With CCSD(T)//ωB97X-D3(BJ), we obtain for the gas-phase dissociative electron attachment e⁻ + SnMe2(NH2)2 → SnMe(NH2)2⁻ + CH3 (remark: not checked against measurements) a 0 K thermochemical threshold energy of 1.00 eV.
Calculations on the gas-phase dissociative electron attachment e⁻ + 4-NCC6H4NH2 → C6H6N⁻ (SMILES Nc1cc[c]cc1) + CN (parent molecule: 4-aminobenzonitrile) with PBE0-D3(BJ)//ωB97X-D3(BJ) (remark: not checked against measurements) yield a 0 K thermochemical threshold energy of 5.27 eV.
Calculations on the gas-phase dissociative electron attachment e⁻ + Si(vinyl)Cl2 → SiCl2 + C2H3⁻ with CCSD(T)//ωB97X-D3(BJ) (remark: not checked against measurements) yield a 0 K thermochemical threshold energy of 1.68 eV.
With B2GP-PLYP-D3(BJ)//ωB97X-D3(BJ), we obtain for the reaction Ge(OH)4(g) + e⁻ → Ge(OH)3⁻(g) + OH(g) (remark: not checked against measurements) a 0 K thermochemical threshold energy of 2.01 eV.
With PBE0-D3(BJ)//ωB97X-D3(BJ), we obtain for the gas-phase electron-impact dissociative ionization e + IrO2H → IrO2⁺ + H + 2e (remark: not checked against measurements) a 0 K thermochemical threshold energy of 13.99 eV.
Calculations on dissociative electron ionisation of an isolated CF3NO molecule giving neutral CF2NO, F⁺ and 2 outgoing electrons (parent molecule: trifluoronitrosomethane) with r2SCAN-D4//ωB97X-D3(BJ) yield a 0 K thermochemical threshold energy of 21.49 eV.
Calculations on the gas-phase ion-pair formation e⁻ + TiCp2Cl → TiCp2⁺ + Cl⁻ + e⁻ with ωB97M-V//ωB97X-D3(BJ) (remark: not checked against measurements) yield a 0 K thermochemical threshold energy of 6.48 eV.
Calculations on the gas-phase dissociative ionization e⁻ + Ru(EtCp)Et → Ru(EtCp) + C2H5⁺ + 2 e⁻ with ωB97M-V//ωB97X-D3(BJ) (remark: not checked against measurements) yield a 0 K thermochemical threshold energy of 11.12 eV.
With B2GP-PLYP-D3(BJ)//ωB97X-D3(BJ), we obtain for the gas-phase dissociative ionization e⁻ + NiCl2(NMe3) → NiCl2⁺ + NMe3 + 2 e⁻ (remark: not checked against measurements; a ground state's spin is unsure) a 0 K thermochemical threshold energy of 12.92 eV.
Calculations on the gas-phase reaction e + CaO → Ca⁺ + O + 2e with B2GP-PLYP-D3(BJ)//ωB97X-D3(BJ) (remark: not checked against measurements) yield a 0 K thermochemical threshold energy of 9.88 eV.
Calculations on the gas-phase ion-pair formation e⁻ + ZnMe(NiPr2) → Zn(NiPr2)⁺ + CH3⁻ + e⁻ with ωB97M-V//ωB97X-D3(BJ) (remark: not checked against measurements; a ground state's spin is unsure) yield a 0 K thermochemical threshold energy of 10.23 eV.
With r2SCAN-D4//ωB97X-D3(BJ), we obtain for the gas-phase dissociative electron attachment e⁻ + GeMe3(tBu) → GeMe2(tBu) + CH3⁻ (remark: not checked against measurements) a 0 K thermochemical threshold energy of 3.28 eV.
Calculations on the gas-phase electron-impact dissociative ionization e + PdOBr → PdO⁺ + Br + 2e with B2GP-PLYP-D3(BJ)//ωB97X-D3(BJ) (remark: not checked against measurements) yield a 0 K thermochemical threshold energy of 11.58 eV.
Calculations on the gas-phase ion-pair formation e⁻ + SnH2(OMe2) → SnH(OMe2)⁺ + H⁻ + e⁻ with CCSD(T)//ωB97X-D3(BJ) (remark: not checked against measurements) yield a 0 K thermochemical threshold energy of 7.99 eV.
With CCSD(T)//ωB97X-D3(BJ), we obtain for the gas-phase dissociative ionization e⁻ + SrF → Sr + F⁺ + 2 e⁻ (remark: not checked against measurements) a 0 K thermochemical threshold energy of 22.77 eV.
With PBE0-D3(BJ)//ωB97X-D3(BJ), we obtain for the gas-phase dissociative electron attachment e⁻ + GaH(NMe3) → Ga(NMe3) + H⁻ (remark: not checked against measurements) a 0 K thermochemical threshold energy of 2.16 eV.